DFT results

Within r2SCAN, C₂₈H₂O₁₀N₂₈S₄ (P1̄) (gap: HSE06, wavelength: 589, thickness: 500) is found to have a theoretical Kane parameter E_p for the transition across the lowest direct bandgap of 0.00 eV.
Within r²SCAN+U, As1 Mo1 O4 (P2₁/c) (gap: HSE06, wavelength: 490, thickness: 500) is found to have a theoretical Kane parameter E_p for the transition across the lowest direct bandgap of 0.02 eV.
Ba2Si(BF4)2F6 (P1) (gap: HSE06, wavelength: 258, thickness: 500) was studied in r2SCAN, where its theoretical Kane parameter E_p for the transition across the lowest direct bandgap equals 0.00 eV.
defect chalcopyrite ZnGa₂Se₄ (I4̄) (gap: G0W0, wavelength: 589, thickness: 500) was studied in r²SCAN+rVV10, where its theoretical Kane parameter E_p for the transition across the lowest direct bandgap equals 7.82 eV.